Computed values

Formula  Symmetry  System  Theory  Remark  Result
LaAgSbF  P4/nmm  -1% [001] uniaxial strain  GGA-PBEsol  -  DOS within ~0.2 eV of EF 0.036 states/eV per atom; strain energy Es 0.318 meV/atom; stress along the uniaxial loading direction (positive for tension) -0.412 GPa
Fe₆InGe  P4/mmm  applied [110]–[001] shear of +4.5%  GGA-PBEsol  -  DOS within ~0.2 eV of EF 0.556 states/eV per atom; spin polarisation in the vicinity of the Fermi level -62.27 %; highest spin magnetic moment among all atomic sites 2.402 μB; strain energy Es 9.553 meV/atom; shear component of the stress tensor 5.477 GPa
NbMoSi3C5  P3m1  -  vdW-DF-C09  -  DOS within ~0.2 eV of EF 0.368 states/eV per atom
In₄NAs₃  Pmm2  -0.75% (001) biaxial strain  GGA-PBEsol  -  DOS within ~0.2 eV of EF 0.057 states/eV per atom; strain energy Es 0.732 meV/atom; avg. in-plane stress (+ = tension) -0.581 GPa
NbCu₄  I4/m  -  HSE  -  DOS within ~0.2 eV of EF 0.507 states/eV per atom
Mg₂Co₂Ga₃  C2/m  +1% (001) biaxial strain  r²SCAN  -  DOS within ~0.2 eV of EF 0.561 states/eV per atom; strain energy Es 0.992 meV/atom; avg. in-plane stress (+ = tension) 1.130 GPa
CaAu₄Sn  F4̄3m  -  WC  -  DOS within ~0.2 eV of EF 0.258 states/eV per atom
Hf3NbC2Si2  P3m1  +4.5% uniaxial strain along [1-100], other dimensions held  GGA-PBEsol  -  DOS within ~0.2 eV of EF 0.445 states/eV per atom; strain energy Es 22.28 meV/atom; stress along the uniaxial loading direction (positive for tension) 10.99 GPa
RuCuAl₄  P4/mmm  +2.25% (001) biaxial strain  WC  -  DOS within ~0.2 eV of EF 0.446 states/eV per atom
Ti₂Fe₂Rh₂InAl  P4̄m2  -  GGA-PBEsol  -  DOS within ~0.2 eV of EF 0.183 states/eV per atom; G_VRH 105.7 GPa; Hill Young's modulus EH 270.6 GPa; elastic modulus C11 344.1 GPa; elastic modulus C12 126.8 GPa; elastic modulus C13 143.0 GPa
Mg3TaAu4  P4/mmm  -  HSE  -  DOS within ~0.2 eV of EF 0.348 states/eV per atom
Au₂CdGeS₃Te  Cm  -  vdW-DF-cx  -  DOS within ~0.2 eV of EF 0.030 states/eV per atom
BaVO3  Pm-3m  -1.5% uniaxial strain along [111]  LAK  -  DOS within ~0.2 eV of EF 0.294 states/eV per atom; spin polarisation in the vicinity of the Fermi level 99.78 %
GeSeTe  Immm  under an applied pressure of 4.5 GPa  rVV10  -  DOS within ~0.2 eV of EF 0.406 states/eV per atom
B19 WIr  Pmma  +3.38% shear strain between [001] and [100]  GGA-PBEsol  -  DOS within ~0.2 eV of EF 0.611 states/eV per atom; average vF 5.478 10⁵ m/s; strain energy Es 9.748 meV/atom; shear component of the stress tensor 6.258 GPa
ScIrCo₂  P4/mmm  -  PBEsol+SOC  -  DOS within ~0.2 eV of EF 1.442 states/eV per atom
Au₃Ag  Pmm2  -  LDA  doubtful  DOS within ~0.2 eV of EF 0.323 states/eV per atom
MoMn₃Se₄  P4̄3m  using the MoMn₃Te₄ cell parameters  r²SCAN  doubtful  DOS within ~0.2 eV of EF 0.750 states/eV per atom; spin polarisation in the vicinity of the Fermi level -100 %; highest spin magnetic moment among all atomic sites 4.231 μB
TiCo₄Ir  F4̄3m  -  r²SCAN  doubtful  DOS within ~0.2 eV of EF 0.815 states/eV per atom; spin polarisation in the vicinity of the Fermi level -33.45 %; G_VRH 95.73 GPa; Hill Young's modulus EH 251.7 GPa; elastic modulus C11 344.3 GPa; elastic modulus C12 167.2 GPa
VMnFeZn  F4̄3m  -  r²SCAN  doubtful  DOS within ~0.2 eV of EF 0.439 states/eV per atom; average vF 4.013 10⁵ m/s; spin polarisation in the vicinity of the Fermi level 18.12 %; highest spin magnetic moment among all atomic sites 3.408 μB
Co4Mg3Ge  P4/mmm  at 10 GPa  GGA-PBEsol  doubtful  DOS within ~0.2 eV of EF 0.889 states/eV per atom; highest spin magnetic moment among all atomic sites 0.420 μB
Heusler Ni₂MnSb  -  -  GGA-PBEsol  -  DOS within ~0.2 eV of EF 0.554 states/eV per atom; average vF 4.504 10⁵ m/s; spin polarisation in the vicinity of the Fermi level -12.07 %; highest spin magnetic moment among all atomic sites 3.472 μB
Sc₂Rh₄PbAl  P4/mmm  -  rSCAN  -  DOS within ~0.2 eV of EF 0.293 states/eV per atom
Ca3Ag2Sn  P4/mmm  -  revTPSS  -  DOS within ~0.2 eV of EF 0.530 states/eV per atom